Calculated properties

Y3RhPt2Sn3 in P-62m
functional: DFT-r2SCAN
interband contribution to ε2 at 0.5 eV: 11
interband contribution to ε2 at 0.75 eV: 8.6
interband contribution to ε2 at 1 eV: 6.8
interband contribution to ε2 at 1.25 eV: 16
interband contribution to ε2 at 1.5 eV: 25
interband contribution to ε2 at 2 eV: 18

SnNb₃Se₆ in P6₃22, #182
functional: DFT-r2SCAN
interband contribution to ε2 at 0.5 eV: 1.9
interband contribution to ε2 at 0.75 eV: 1.7
interband contribution to ε2 at 1 eV: 1.8
interband contribution to ε2 at 1.25 eV: 1.6
interband contribution to ε2 at 1.5 eV: 4.3
interband contribution to ε2 at 2 eV: 9.5

SrYMg₂ in P4/mmm, #123
functional: DFT-r2SCAN
interband contribution to ε2 at 0.5 eV: 53
interband contribution to ε2 at 0.75 eV: 29
interband contribution to ε2 at 1 eV: 18
interband contribution to ε2 at 1.25 eV: 17
interband contribution to ε2 at 1.5 eV: 16
interband contribution to ε2 at 2 eV: 11

La₂Pt₅B in I4mm, #107
functional: DFT-r2SCAN
interband contribution to ε2 at 3 eV: 13
interband contribution to ε2 at 5 eV: 10

LaNi₂SnN in Cmcm, #63
functional: DFT-r2SCAN
interband contribution to ε2 at 0.5 eV: 44
interband contribution to ε2 at 0.75 eV: 32
interband contribution to ε2 at 1 eV: 28
interband contribution to ε2 at 1.25 eV: 30
interband contribution to ε2 at 1.5 eV: 22
interband contribution to ε2 at 2 eV: 13

AgSe in C2/c, #15
functional: DFT-r2SCAN
interband contribution to ε2 at 3 eV: 2.4
interband contribution to ε2 at 5 eV: 6.2

Y₂MgZn₂ in Cmmm, #65
functional: DFT-r2SCAN
interband contribution to ε2 at 3 eV: 7.2
interband contribution to ε2 at 5 eV: 6.4

Ag4Ga3Al in C2/m
functional: DFT-r2SCAN
interband contribution to ε2 at 3 eV: 7.3
interband contribution to ε2 at 5 eV: 3.4